Computed values

Within DFT-LDA, a MnFe₄(001) slab in Fmmm (9.9 Å film) (remark: doubtful: it includes the strain energy of another functional's geometry) is found to have a γ_surf of 3.3 J m-2.

Within GGA-PBEsol, Pt₂Ni₄Al₅Ga in Imm2 (middle pair) is found to have a DOS near EF (about ±0.4 eV) of 0.409 states/eV per atom and an energy of the pair relative to the two isolated defects of 0.165 eV.